Simulation summary

initially bare amorphous InGaZnO4, after adsorbing 7.7 HCl per nm², 1.16 nm² cell
functional: r2SCAN+rVV10
remark: a rebuilt layer, which a real surface needn't reach; one patch of a glass that a learned potential made
mean Bader charge before the modification (surface Zn bonded to 1 Cl of the added atoms): 1.30 e
mean Bader charge after the modification (surface Zn bonded to 1 Cl of the added atoms): 1.33 e
mean length of the intact back bonds to O before the modification (surface Zn bonded to 1 Cl of the added atoms): 1.912 Å
mean length of the intact back bonds to O after the modification (surface Zn bonded to 1 Cl of the added atoms): 1.955 Å

Si(100)-(2×1), with one H on each dimer atom, band of the antisymmetric Al-C stretch of CH3 bonded to Al (mixed with the rock of CH3 bonded to Al; one mode per cell) at the reacting site after the step Si-H* + AlMe3 → Si-AlMe2* + CH4, 1.2 nm² cell
functional: rev-vdW-DF2
remark: the product may have lower forms
harmonic wavenumber: 679 cm-1

beta-Ga2O3 (space group C2/m), interstitial O, charge -1, spin 1/2, about Ci symmetry, nucleus: Ga with 4 O at 1.83 to 1.91 Å, 4.58 Å from the atom with the most spin, mean of 2 alike
functional: hybrid DFT (HSE06)
remark: this charge is never the stable one
quadrupole coupling eQVzz/h of ⁶⁹Ga: 26.5 MHz
field-gradient asymmetry η: 0.33
net spin on the atom (in its Voronoi cell): 0.001 electrons

methylated amorphous SiO2 (a model of SiOCH), with 2.8 Si-CH3 and 1.4 OH per nm², reaction OH* + Hhfac → hfac* + H2O (Hhfac = hexafluoroacetylacetone (enol)), 1.45 nm² cell
functional: r2SCAN+rVV10
remark: one patch of a glass that a learned potential made; the slab may have a lower form
Bader charge of the reacting Si atom at the transition state: 3.35 e
Bader charge of the reacting H atom at the transition state: 0.57 e

amorphous Si40O40N18C10H14 cell representing SiOCN with 11 at.% H, one Kr atom, at one cell's bottleneck, in a ring of 8 Si, 1 C, 2 N and 5 O atoms, centred 2.12 Å from the nearest atom of the undisturbed glass, closest contact Kr to H 2.40 Å, at the transition state
functional: r2SCAN+rVV10
remark: the glass is a bond-switching model
harmonic wavenumber of the guest with the glass held still (highest mode): 140 cm-1
harmonic wavenumber of the guest with the glass held still (2nd highest mode): 130 cm-1

elementary step *AlF → *Al + *F on Ru(0001)
functional: rev-vdW-DF2
Al-F distance in the transition state (breaking bond): 2.87 Å
magnitude of the transition state's imaginary frequency (rigid slab): 72 cm-1
net Bader charge on the adsorbate in the transition state: 0.44 e
zero-point correction to the forward barrier: -0.03 eV

amorphous Ga-Zn-O with Ga:Zn = 5:1, O atom (bonded to 4 Ga; to 3 Ga without the defect; 3.44 Å from the defect) at an O vacancy (charge 0; the missing O was bonded to 3 Ga; nearest metals Ga at 1.5 Å, Ga at 1.6 Å, Ga at 2.2 Å, Ga at 3.4 Å and Ga at 3.7 Å)
functional: LAK on r2SCAN geometries
remark: such values missed their lab check; a learned potential made the glass
quadrupole coupling C_Q of ¹⁷O: 1.76 MHz

breakup of surface-bound SiClI2 into surface-bound SiI2 and Cl fragments on (021)-oriented, Si-terminated C49 TiSi2 (crystal axes chosen so that a < c < b)
functional: RPBE//rev-vdW-DF2
remark: the surface itself rearranges; an adsorbate has partly split; the barrier may be far too high, as the path may not begin at the reactant's lowest pose
activation barrier from the adsorbed reactant: 0.37 eV

gaseous HfCl3(OiPr)⁻, doublet, anion of: trichloro(isopropoxo)hafnium
functional: ωB97X-D3(BJ)
largest Cl-Hf-O angle: 146 degrees

monoclinic HfO2 (space group P21/c), Al on Hf's site next to interstitial F, charge -1, spin 1/2, about C1 symmetry, nucleus: O with 1 O at 2.07 Å, 3 Hf at 2.19 to 2.24 Å and 1 F at 2.36 Å, part of the defect and with the most spin
functional: hybrid DFT (HSE06)
remark: this charge is never the stable one
net p spin on the atom (in its PAW sphere): 0.525 electrons

amorphous multicomponent oxide with In, Ga and Zn cations in a mole ratio of 2:1:1, O atom (bonded to 2 In, 1 Ga and 1 Zn; 3.71 Å from the defect) at interstitial H (charge +1; as a hydroxyl; nearest metals Ga at 2.5 Å, In at 2.7 Å, In at 3.0 Å, In at 3.3 Å and Zn at 3.5 Å)
functional: DFT (r2SCAN)
remark: such values missed their lab check; a learned potential made the glass
quadrupole coupling C_Q of ¹⁷O: -1.70 MHz
field-gradient asymmetry η: 0.51

clean Ge(100)-p(2×2) surface with asymmetric dimers, Br atom (bonded to Ge of the surface) of reacted HBr (split into Br (on Ge) and H (on Ge)), adsorbed at a surface density of 0.78 × 10¹⁴ per cm²
functional: PBEsol ΔSCF on r2SCAN+rVV10 geometries
remark: not checked against measurements; other products may be lower
core-level Br 3d5/2 binding-energy shift (relative to Br bonded to H in gaseous HBr): -3.94 eV